We ran r2SCAN on YCrO4F [C2/m] and found that its low-frequency dielectric constant is 8.4. When Be2SeS [P-4m2] is calculated with r2SCAN, the low-frequency dielectric constant is 7.3. When Sr3Cr(BO3)3 [R-3] is calculated with r²SCAN+U and HSE06, the low-frequency dielectric constant is 9.6. We ran r2SCAN on Ca2ZrSnO6 [R3] and found that its low-frequency dielectric constant is 17.5.